Calculated properties

r²SCAN predicts that Al GB diffusion, Σ13 (510)[001] symmetric tilt boundary in bcc Mo (remark: this method missed its lab check; may depend on the cell's width) has an activation energy in the easiest direction minus the bulk's of -1.78 eV and an activation energy in the easiest direction minus the bulk's, plus the segregation energy of -2.08 eV.